Relaxed structures from a DFT study of these cases:
- N on Si's site with added H near the interface of nitrided SiO2 on Si(001)
- N on Si's site near the interface of nitrided SiO2 on Si(001)

They can include metastable forms and reference structures, such as a clean host or a free molecule. Learned potentials proposed many of the starting structures, and made any amorphous part.

A periodic cell (H6N10O79Si168, charge +1, net moment 1 μB), relaxed in r2SCAN:
263
Lattice="12.1738 0 0 0 12.1738 0 0.1774 0.0424 29.7856" pbc="T T T"
O 0.778 5.777 0.154
O 4.881 9.847 0.178
O 7.239 2.61 0.327
Si 10.716 11.726 0.333
Si 1.63 0.292 0.366
Si 8.791 3.059 0.566
Si 4.061 5.384 0.572
Si 10.786 7.881 0.599
Si 6.38 10.368 0.61
Si 5.806 1.921 0.667
O 1.308 3.418 0.656
Si 8.507 6.994 0.735
Si 3.432 9.278 0.723
Si 0.099 6.351 1.572
Si 9.817 1.265 1.74
Si 1.435 2.211 1.752
Si 10.962 9.879 1.813
Si 4.892 3.666 1.923
Si 8.642 4.975 1.912
Si 3.776 7.296 1.889
Si 7.37 8.647 1.907
Si 6.129 0.042 2.002
Si 2.438 10.939 1.967
Si 11.666 1.852 3.108
Si 10.585 5.465 3.127
Si 1.858 6.766 3.14
Si 8.052 0.622 3.221
Si 6.78 4.319 3.23
Si 5.58 7.923 3.25
Si 0.615 10.309 3.249
Si 3.105 2.976 3.255
Si 9.187 9.289 3.251
Si 4.264 11.646 3.294
Si 0.062 0.035 4.533
Si 11.079 3.654 4.539
Si 2.46 4.891 4.491
Si 9.888 7.364 4.492
Si 7.437 2.464 4.573
Si 6.176 6.114 4.611
Si 1.265 8.519 4.602
Si 4.922 9.772 4.571
Si 3.74 1.254 4.683
Si 8.594 11.031 4.659
Si 1.872 0.639 5.942
Si 0.679 4.315 5.912
Si 4.292 5.502 5.888
Si 8.054 6.721 5.885
Si 3.108 9.135 5.926
Si 6.747 10.377 5.944
Si 5.606 1.865 5.956
Si 9.279 3.054 5.958
Si 11.637 7.977 5.989
Si 10.447 11.615 5.952
Si 6.175 0.025 7.304
Si 1.296 2.504 7.273
Si 4.946 3.703 7.271
Si 8.627 4.898 7.277
Si 0.059 6.121 7.299
Si 3.705 7.316 7.286
Si 7.394 8.531 7.261
Si 2.505 10.968 7.276
Si 9.887 1.202 7.371
Si 11.041 9.846 7.374
Si 3.115 3.122 8.64
Si 6.772 4.313 8.628
Si 5.551 7.922 8.623
Si 4.33 11.599 8.637
Si 8.007 0.604 8.658
Si 11.78 1.725 8.731
Si 10.445 5.443 8.658
Si 1.856 6.799 8.657
Si 9.197 9.124 8.657
Si 0.691 10.569 8.75
H 1.525 0.513 8.899
N 0.732 0.255 9.505
Si 3.724 1.272 9.98
Si 7.383 2.459 9.957
Si 11.076 3.603 10.035
Si 2.498 4.959 10.024
Si 6.155 6.123 10.022
Si 9.805 7.286 10.026
Si 4.892 9.739 9.985
Si 8.552 10.931 10.012
Si 1.226 8.631 10.071
Si 1.783 0.587 11.161
Si 5.552 1.863 11.309
Si 9.194 3.076 11.329
Si 6.704 10.329 11.348
Si 0.685 4.307 11.38
Si 4.326 5.552 11.403
Si 7.974 6.711 11.4
Si 11.587 7.933 11.417
Si 3.087 9.124 11.398
Si 10.318 11.507 11.409
Si 9.821 1.245 12.627
Si 1.242 2.394 12.622
Si 6.057 12.176 12.632
Si 4.972 3.678 12.673
Si 8.579 4.862 12.743
Si 7.323 8.537 12.749
Si 2.33 10.953 12.661
Si 12.206 6.095 12.76
Si 3.697 7.352 12.833
Si 10.963 9.747 12.789
Si 7.93 0.645 13.86
Si 11.627 1.799 14.032
Si 3.148 3.005 13.95
Si 4.197 11.576 13.985
Si 6.756 4.248 14.111
Si 10.402 5.411 14.125
Si 1.814 6.724 14.147
Si 9.119 9.163 14.124
Si 5.548 7.973 14.199
Si 0.584 10.349 14.186
Si 2.501 4.802 15.325
Si 8.502 11.123 15.31
Si 3.723 1.223 15.359
Si 7.39 2.359 15.36
Si 9.771 7.271 15.387
Si 12.166 0.041 15.526
Si 11.032 3.557 15.481
Si 6.149 6.043 15.497
Si 4.908 9.889 15.518
Si 1.159 8.517 15.588
Si 5.721 1.288 16.608
Si 1.845 0.908 16.734
Si 9.35 2.406 16.67
Si 0.868 3.858 16.699
Si 4.148 5.795 16.707
Si 7.91 6.968 16.732
Si 6.583 11.229 16.684
Si 10.092 12.168 16.693
Si 3.159 8.875 16.797
Si 11.36 8.071 16.884
H 10.772 9.44 16.919
O 3.669 7.333 16.988
O 7.238 8.493 16.999
O 1.371 2.394 17.276
O 0.73 4.897 17.943
H 5.524 1.851 17.97
O 2.323 12.136 17.987
O 9.016 3.214 18.1
O 4.2 5.149 18.206
N 9.939 11.333 18.237
N 7.154 10.807 18.343
N 2.986 9.472 18.436
O 0.397 10.479 18.376
Si 7.021 9.101 18.507
Si 1.94 10.787 18.814
Si 8.392 6.692 19.03
O 5.545 8.714 18.998
Si 8.449 11.664 19.093
Si 11.178 7.467 19.244
Si 11.182 10.578 19.209
O 8.176 1.094 19.271
O 8.119 8.291 19.405
Si 8.37 2.696 19.503
Si 0.829 5.22 19.527
O 7.123 5.852 19.552
Si 4.056 8.728 19.603
Si 3.792 5.578 19.728
N 9.934 6.209 19.671
O 0.417 6.788 19.716
O 6.896 3.293 19.87
O 3.695 7.182 19.932
O 2.325 4.969 20.074
N 10.957 9.018 20.051
O 11.864 4.334 20.26
O 1.961 11.033 20.408
O 11.316 11.707 20.385
Si 6.533 4.73 20.546
O 8.738 11.148 20.606
Si 10.353 4.793 20.693
O 4.933 4.914 20.67
N 9.38 3.297 20.79
O 4.04 9.619 20.96
Si 10.065 11.673 21.421
Si 2.915 10.578 21.636
Si 10.729 9.014 21.793
O 7.329 4.986 21.937
O 9.8 0.896 22.086
O 10.493 5.336 22.234
O 9.425 8.18 22.25
Si 9.295 2.402 22.309
O 3.477 11.939 22.296
O 10.468 10.497 22.425
O 12.036 8.477 22.586
O 2.164 9.707 22.757
O 7.832 2.246 23.029
O 5.843 0.502 23.085
O 10.373 3.008 23.333
Si 7.041 5.641 23.389
Si 10.99 4.484 23.528
O 5.444 5.527 23.469
O 7.429 7.207 23.545
Si 4.303 0.317 23.558
O 0.424 4.431 23.608
Si 0.947 9.107 23.615
Si 8.738 8.159 23.73
Si 6.984 1.227 23.985
O 2.893 5.249 24.013
O 3.852 1.772 24.153
O 8.391 9.644 24.31
O 7.789 4.774 24.538
O 7.93 0.077 24.564
Si 4.37 5.433 24.642
O 1.426 7.909 24.588
O 0.376 10.275 24.565
Si 1.569 4.643 24.719
H 9.655 7.522 24.669
O 4.149 11.398 24.746
O 10.373 5.039 24.91
O 10.295 11.447 25.085
O 6.186 1.953 25.237
Si 8.739 10.995 25.151
Si 4.629 2.459 25.433
O 4.662 4.081 25.489
O 4.525 6.788 25.512
O 1.881 3.299 25.556
Si 8.976 4.643 25.639
Si 11.671 10.921 25.741
O 1.086 5.654 25.863
O 5.359 9.392 25.898
Si 0.892 7.228 25.956
Si 4.359 10.657 26.149
O 11.495 7.448 26.227
O 9.057 3.148 26.26
Si 5.265 7.866 26.472
O 0.361 12.062 26.487
O 2.979 10.013 26.729
O 8.37 10.772 26.71
O 8.719 5.661 26.847
O 6.742 7.369 26.821
N 3.78 2.048 26.9
O 11.269 9.89 26.915
Si 2.299 2.939 27.08
O 1.693 7.785 27.232
O 9.219 8.206 27.277
Si 10.818 8.411 27.326
O 4.865 11.752 27.253
O 10.809 1.5 27.489
Si 8.154 7.012 27.495
Si 9.405 2.276 27.589
O 1.169 2.026 27.75
Si 2.864 8.74 27.737
Si 12.255 0.851 27.761
H 7.279 1.348 27.753
O 4.293 7.957 27.771
N 8.243 1.058 27.861
Si 4.225 0.853 28.048
O 2.355 4.251 28.061
Si 8.453 11.557 28.122
O 9.553 3.324 28.841
O 11.361 8.095 28.805
O 9.872 11.338 28.905
O 2.968 0.416 28.98
O 5.36 1.493 29.014
O 7.309 10.856 29.03
O 7.952 6.777 29.071
H 5.152 5.638 29.204
N 0.228 0.109 29.347
O 2.565 9.183 29.251
Si 2.116 4.703 29.615

A periodic cell (H6N10O79Si168, charge +1, net moment 1 μB), relaxed in r2SCAN:
263
Lattice="12.1738 0 0 0 12.1738 0 0.1774 0.0424 29.7856" pbc="T T T"
O 0.772 5.776 0.163
O 4.869 9.83 0.185
O 7.227 2.598 0.334
Si 10.706 11.723 0.335
Si 1.62 0.289 0.369
Si 8.779 3.054 0.566
Si 4.052 5.382 0.578
Si 10.777 7.877 0.601
Si 6.366 10.361 0.612
Si 5.792 1.915 0.675
O 1.301 3.414 0.661
Si 8.495 6.99 0.74
Si 3.418 9.267 0.732
Si 0.088 6.345 1.581
Si 9.808 1.262 1.739
Si 1.426 2.207 1.756
Si 10.955 9.874 1.81
Si 4.878 3.664 1.927
Si 8.634 4.967 1.911
Si 3.757 7.284 1.907
Si 7.351 8.643 1.913
Si 6.113 0.034 2.006
Si 2.426 10.934 1.97
Si 11.657 1.843 3.111
Si 10.578 5.452 3.127
Si 8.04 0.618 3.215
Si 6.767 4.321 3.227
Si 1.842 6.747 3.165
Si 9.179 9.279 3.243
Si 3.093 2.973 3.262
Si 5.555 7.932 3.266
Si 0.604 10.3 3.252
Si 4.249 11.64 3.302
Si 0.048 0.025 4.537
Si 11.074 3.645 4.544
Si 2.432 4.862 4.527
Si 9.876 7.351 4.483
Si 7.422 2.465 4.561
Si 6.167 6.118 4.609
Si 1.258 8.515 4.611
Si 4.88 9.775 4.604
Si 8.588 11.023 4.645
Si 3.726 1.249 4.687
Si 1.86 0.632 5.945
Si 5.597 1.867 5.949
Si 9.261 3.057 5.94
Si 4.281 5.517 5.882
Si 8.044 6.721 5.886
Si 6.744 10.369 5.929
Si 0.656 4.248 5.971
Si 11.627 7.948 5.973
Si 3.054 9.166 5.986
Si 10.432 11.602 5.951
Si 6.187 0.02 7.281
Si 9.867 1.215 7.342
Si 4.947 3.72 7.253
Si 8.621 4.898 7.272
Si 0.053 6.102 7.298
Si 3.693 7.322 7.295
Si 7.389 8.534 7.264
Si 11.039 9.81 7.345
Si 1.256 2.403 7.356
Si 2.427 11.02 7.355
Si 8.012 0.608 8.642
Si 3.097 3.162 8.6
Si 6.767 4.316 8.626
Si 5.548 7.926 8.624
Si 9.207 9.122 8.643
Si 4.349 11.566 8.596
Si 10.441 5.435 8.657
Si 1.847 6.793 8.658
Si 11.709 1.6 8.799
Si 0.579 10.605 8.805
Si 3.845 1.318 9.807
Si 7.383 2.459 9.95
N 12.185 12.166 9.896
Si 11.061 3.577 10.012
Si 2.488 4.961 10.034
Si 6.16 6.128 10.021
Si 9.818 7.288 10.022
Si 1.233 8.641 10.049
Si 4.954 9.761 9.996
Si 8.713 10.984 9.995
H 2.539 0.806 10.563
Si 10.689 11.658 11.233
Si 5.549 1.861 11.31
Si 9.192 3.09 11.33
Si 6.817 10.366 11.324
Si 1.105 0.359 11.446
Si 0.666 4.288 11.372
Si 4.328 5.557 11.399
Si 7.984 6.721 11.395
Si 11.612 7.933 11.411
Si 3.105 9.14 11.384
Si 9.879 1.248 12.584
Si 6.076 12.17 12.616
Si 1.215 2.407 12.667
Si 4.972 3.683 12.666
Si 8.585 4.875 12.741
Si 7.345 8.555 12.737
Si 11.028 9.81 12.719
Si 2.325 10.908 12.721
Si 12.212 6.09 12.757
Si 3.705 7.364 12.824
Si 7.974 0.634 13.809
Si 3.158 3.002 13.95
Si 4.216 11.578 13.977
Si 11.606 1.837 14.077
Si 6.763 4.249 14.099
Si 10.406 5.426 14.128
Si 1.824 6.723 14.142
Si 9.165 9.214 14.059
Si 5.562 7.983 14.185
Si 0.588 10.315 14.23
Si 7.429 2.35 15.314
Si 2.516 4.805 15.322
Si 8.524 11.134 15.294
Si 3.742 1.223 15.358
Si 9.788 7.318 15.351
Si 12.173 0.046 15.53
Si 11.025 3.592 15.52
Si 6.161 6.047 15.484
Si 4.918 9.891 15.512
Si 1.161 8.49 15.617
Si 5.76 1.286 16.573
Si 1.857 0.913 16.733
Si 9.351 2.416 16.679
Si 0.883 3.869 16.703
Si 4.162 5.8 16.707
Si 7.926 6.986 16.703
Si 6.603 11.222 16.667
Si 10.103 12.178 16.698
Si 3.17 8.878 16.8
Si 11.36 8.063 16.895
H 10.792 9.439 16.934
O 3.698 7.341 16.99
O 7.227 8.493 16.991
O 1.387 2.402 17.27
H 5.593 1.874 17.929
O 0.755 4.906 17.95
O 2.329 12.142 17.988
O 8.981 3.219 18.101
O 4.2 5.152 18.205
N 9.945 11.334 18.236
N 7.165 10.803 18.33
N 2.996 9.48 18.437
O 0.403 10.481 18.381
Si 7.024 9.098 18.502
Si 1.946 10.793 18.815
Si 8.401 6.681 19.006
O 5.552 8.721 19.012
Si 8.453 11.661 19.089
Si 11.177 7.462 19.249
Si 11.185 10.577 19.21
O 8.176 1.089 19.274
O 8.122 8.277 19.39
Si 8.358 2.692 19.51
Si 0.835 5.222 19.535
O 7.134 5.826 19.513
Si 4.059 8.735 19.607
Si 3.795 5.585 19.727
N 9.935 6.202 19.666
O 0.416 6.788 19.727
O 6.885 3.28 19.892
O 3.693 7.189 19.927
O 2.33 4.973 20.086
N 10.956 9.016 20.052
O 11.865 4.33 20.256
O 1.965 11.039 20.409
O 11.315 11.704 20.388
Si 6.537 4.734 20.539
O 8.738 11.14 20.602
Si 10.354 4.787 20.691
O 4.94 4.93 20.668
N 9.378 3.293 20.789
O 4.039 9.62 20.967
Si 10.061 11.669 21.421
Si 2.912 10.58 21.641
Si 10.724 9.012 21.795
O 7.336 5.013 21.924
O 9.79 0.892 22.086
O 10.496 5.331 22.231
Si 9.291 2.4 22.31
O 9.419 8.179 22.251
O 3.475 11.94 22.302
O 10.463 10.495 22.427
O 12.031 8.475 22.588
O 2.155 9.711 22.758
O 7.828 2.248 23.033
O 5.84 0.502 23.093
O 10.373 3.003 23.331
Si 7.041 5.646 23.385
Si 10.991 4.48 23.526
O 5.445 5.515 23.468
Si 4.301 0.316 23.566
O 0.424 4.427 23.607
O 7.421 7.213 23.551
Si 0.942 9.107 23.617
Si 8.732 8.162 23.732
Si 6.981 1.23 23.991
O 2.893 5.244 24.011
O 3.848 1.771 24.16
O 8.384 9.648 24.309
O 7.793 4.774 24.528
O 7.927 0.081 24.572
Si 4.37 5.429 24.641
O 1.423 7.909 24.588
O 0.368 10.271 24.569
Si 1.569 4.64 24.719
H 9.65 7.526 24.671
O 4.144 11.396 24.752
O 10.373 5.035 24.909
O 10.289 11.443 25.093
O 6.182 1.956 25.243
Si 8.732 10.995 25.156
Si 4.625 2.459 25.44
O 4.658 4.081 25.496
O 4.524 6.789 25.505
O 1.878 3.298 25.559
Si 8.975 4.64 25.636
Si 11.664 10.916 25.747
O 1.084 5.652 25.86
O 5.355 9.391 25.904
Si 0.888 7.226 25.955
O 11.491 7.446 26.224
Si 4.354 10.654 26.155
O 9.053 3.144 26.256
Si 5.26 7.862 26.472
O 0.354 12.059 26.492
O 2.975 10.009 26.737
O 8.36 10.767 26.713
O 8.714 5.656 26.845
O 6.737 7.363 26.822
N 3.773 2.048 26.906
O 11.265 9.885 26.922
Si 2.292 2.938 27.084
O 1.686 7.781 27.233
O 9.213 8.201 27.275
Si 10.812 8.404 27.328
O 4.859 11.751 27.259
O 10.799 1.497 27.492
Si 8.149 7.007 27.495
Si 9.394 2.273 27.587
H 7.267 1.345 27.749
Si 2.859 8.733 27.74
Si 12.246 0.85 27.764
O 1.159 2.026 27.751
O 4.286 7.948 27.77
N 8.232 1.054 27.858
Si 4.215 0.851 28.052
O 2.345 4.25 28.065
Si 8.44 11.554 28.124
O 9.535 3.321 28.84
O 11.351 8.079 28.806
O 9.859 11.335 28.908
O 2.957 0.412 28.982
O 5.348 1.49 29.021
O 7.295 10.854 29.032
O 7.949 6.771 29.071
H 5.146 5.643 29.214
N 0.218 0.108 29.349
O 2.557 9.169 29.257
Si 2.108 4.701 29.62

A periodic cell (H6N10O79Si168, charge +1, net moment 1 μB), relaxed in r2SCAN:
263
Lattice="12.1738 0 0 0 12.1738 0 0.1774 0.0424 29.7856" pbc="T T T"
O 0.729 5.796 0.152
O 4.858 9.891 0.183
O 7.213 2.621 0.345
Si 10.696 11.757 0.338
Si 1.612 0.317 0.372
Si 8.762 3.086 0.572
Si 4.013 5.424 0.56
Si 10.753 7.93 0.606
Si 6.356 10.402 0.622
Si 5.775 1.94 0.673
O 1.286 3.438 0.658
Si 8.468 7.043 0.74
Si 3.409 9.321 0.721
Si 0.065 6.394 1.568
Si 9.79 1.293 1.756
Si 1.407 2.24 1.765
Si 10.932 9.919 1.836
Si 4.834 3.699 1.908
Si 8.603 5.016 1.908
Si 3.747 7.338 1.888
Si 7.326 8.684 1.948
Si 6.097 0.067 2.034
Si 2.412 10.973 1.986
Si 11.639 1.879 3.118
Si 10.55 5.517 3.115
Si 1.829 6.826 3.13
Si 8.025 0.651 3.237
Si 6.712 4.371 3.187
Si 3.073 3 3.273
Si 5.516 7.976 3.287
Si 9.156 9.333 3.271
Si 0.586 10.353 3.267
Si 4.227 11.675 3.325
Si 7.341 2.527 4.524
Si 11.045 3.708 4.517
Si 2.433 4.951 4.472
Si 9.868 7.405 4.514
Si 0.027 0.072 4.566
Si 6.133 6.144 4.617
Si 1.246 8.564 4.623
Si 4.849 9.812 4.648
Si 3.682 1.274 4.729
Si 8.58 11.066 4.703
Si 9.168 3.154 5.845
Si 0.659 4.373 5.874
Si 4.259 5.519 5.898
Si 8.011 6.766 5.879
Si 1.815 0.659 6.006
Si 5.572 1.882 5.97
Si 11.62 8.04 6.006
Si 3.017 9.208 6.033
Si 6.715 10.414 5.965
Si 10.431 11.665 6.008
Si 9.745 1.364 7.232
Si 1.257 2.581 7.24
Si 6.153 0.049 7.342
Si 4.894 3.704 7.301
Si 8.579 4.951 7.268
Si 0.044 6.163 7.289
Si 3.686 7.332 7.306
Si 7.372 8.565 7.277
Si 11.069 9.886 7.446
Si 2.38 11.035 7.455
Si 11.532 2.134 8.497
Si 6.743 4.314 8.629
Si 10.378 5.609 8.633
Si 5.548 7.918 8.635
Si 9.184 9.185 8.648
Si 8.014 0.651 8.652
Si 3.066 3.053 8.659
Si 1.878 6.697 8.666
Si 4.32 11.576 8.662
Si 0.64 10.463 9.039
H 11.908 0.989 9.341
Si 3.528 1.15 9.996
Si 7.313 2.452 9.973
Si 10.967 3.816 9.982
Si 2.497 4.881 10.04
Si 6.156 6.118 10.033
Si 9.796 7.386 10.039
Si 4.972 9.742 10.012
Si 8.76 11.028 10.009
Si 1.31 8.472 10.093
N 0.277 11.555 10.449
Si 1.635 0.293 11.271
Si 5.442 1.787 11.286
Si 9.186 3.058 11.303
Si 6.856 10.349 11.324
Si 10.813 11.483 11.251
Si 0.659 4.23 11.364
Si 4.334 5.5 11.409
Si 7.994 6.699 11.399
Si 11.639 7.871 11.438
Si 3.159 9.073 11.425
Si 9.982 1.183 12.498
Si 1.243 2.286 12.59
Si 6.116 12.15 12.618
Si 4.981 3.623 12.666
Si 8.602 4.834 12.737
Si 7.374 8.529 12.749
Si 12.233 6.021 12.773
Si 3.746 7.3 12.849
Si 11.05 9.714 12.791
Si 2.456 10.86 12.78
Si 8.068 0.591 13.749
Si 3.147 2.951 13.927
Si 11.66 1.778 14.045
Si 4.311 11.513 14.033
Si 6.784 4.201 14.089
Si 10.424 5.373 14.137
Si 9.189 9.142 14.104
Si 1.845 6.679 14.154
Si 5.6 7.934 14.205
Si 0.652 10.284 14.23
Si 7.492 2.295 15.269
Si 2.535 4.754 15.322
Si 8.561 11.1 15.281
Si 3.776 1.188 15.351
Si 9.808 7.249 15.384
Si 11.066 3.529 15.493
Si 6.193 5.99 15.492
Si 12.213 12.179 15.526
Si 1.201 8.456 15.622
Si 4.981 9.836 15.554
Si 5.81 1.26 16.544
Si 1.896 0.874 16.732
Si 9.391 2.372 16.666
Si 0.908 3.823 16.71
Si 4.187 5.751 16.71
Si 7.945 6.932 16.731
Si 6.643 11.193 16.669
Si 10.141 12.139 16.689
Si 3.208 8.833 16.813
Si 11.392 8.034 16.898
H 10.819 9.409 16.924
O 3.726 7.292 17
O 7.253 8.445 17.007
O 1.419 2.359 17.278
H 5.682 1.879 17.89
O 0.759 4.855 17.959
O 2.367 12.1 17.987
O 9.016 3.184 18.085
O 4.229 5.109 18.212
N 9.981 11.309 18.236
N 7.208 10.777 18.329
N 3.025 9.437 18.45
O 0.433 10.45 18.381
Si 7.057 9.073 18.509
Si 1.977 10.755 18.814
Si 8.424 6.661 19.028
O 5.587 8.709 19.033
Si 8.491 11.638 19.088
Si 11.218 10.557 19.213
O 8.211 1.067 19.277
Si 11.207 7.445 19.252
O 8.157 8.261 19.402
Si 8.392 2.671 19.499
Si 0.857 5.194 19.539
O 7.158 5.821 19.56
Si 4.092 8.704 19.623
Si 3.823 5.55 19.731
N 9.964 6.184 19.674
O 0.447 6.764 19.722
O 6.919 3.262 19.883
O 3.738 7.154 19.938
O 2.354 4.947 20.085
N 10.989 8.998 20.06
O 11.892 4.317 20.285
O 1.987 11.008 20.409
O 11.347 11.69 20.389
Si 6.559 4.702 20.553
O 8.772 11.123 20.604
Si 10.376 4.774 20.698
O 4.959 4.884 20.676
N 9.402 3.278 20.787
O 4.057 9.591 20.985
Si 10.093 11.659 21.421
Si 2.932 10.562 21.644
Si 10.75 9.003 21.799
O 7.336 4.967 21.955
O 9.816 0.881 22.089
O 10.489 5.326 22.238
Si 9.31 2.389 22.309
O 9.44 8.178 22.257
O 3.486 11.934 22.292
O 10.494 10.487 22.431
O 12.052 8.466 22.603
O 2.175 9.71 22.776
O 7.847 2.24 23.033
O 5.84 0.52 23.081
O 10.38 2.999 23.341
Si 7.037 5.648 23.391
Si 10.982 4.482 23.537
O 5.438 5.552 23.469
O 7.435 7.213 23.536
Si 4.302 0.327 23.554
O 0.415 4.442 23.619
Si 0.953 9.117 23.629
Si 8.744 8.161 23.731
Si 6.982 1.236 23.986
O 2.885 5.262 24.01
O 3.844 1.78 24.153
O 8.394 9.646 24.315
O 7.908 0.076 24.577
O 7.768 4.789 24.558
Si 4.362 5.448 24.639
O 1.429 7.932 24.619
O 0.37 10.294 24.562
Si 1.564 4.657 24.722
H 9.652 7.523 24.677
O 4.149 11.413 24.746
O 10.357 5.041 24.915
O 10.282 11.463 25.086
O 6.179 1.967 25.235
Si 8.729 11 25.157
Si 4.621 2.471 25.43
O 4.654 4.093 25.483
O 4.503 6.8 25.518
O 1.878 3.312 25.557
Si 8.961 4.656 25.651
Si 11.66 10.936 25.735
O 1.085 5.665 25.871
O 5.35 9.404 25.9
Si 0.888 7.237 25.976
Si 4.347 10.668 26.147
O 11.49 7.45 26.247
O 9.039 3.159 26.267
Si 5.25 7.878 26.472
O 0.343 12.077 26.492
O 2.964 10.02 26.716
O 8.36 10.78 26.718
O 6.728 7.373 26.808
N 3.773 2.065 26.904
O 8.71 5.67 26.867
O 11.257 9.901 26.905
Si 2.289 2.954 27.082
O 1.684 7.788 27.259
O 9.204 8.22 27.263
Si 10.802 8.428 27.325
O 4.843 11.759 27.26
O 10.795 1.522 27.501
Si 8.138 7.03 27.492
Si 9.386 2.291 27.595
H 7.263 1.358 27.74
O 1.157 2.039 27.748
Si 2.854 8.759 27.738
Si 12.24 0.869 27.762
O 4.285 7.98 27.777
N 8.226 1.071 27.864
Si 4.208 0.866 28.049
O 2.33 4.266 28.064
Si 8.44 11.572 28.126
O 9.524 3.34 28.848
O 11.329 8.137 28.814
O 9.861 11.361 28.908
O 2.95 0.439 28.986
O 5.348 1.494 29.02
O 7.301 10.877 29.047
O 7.921 6.832 29.072
H 5.111 5.664 29.196
O 2.551 9.227 29.245
N 0.21 0.134 29.355
Si 2.076 4.731 29.612
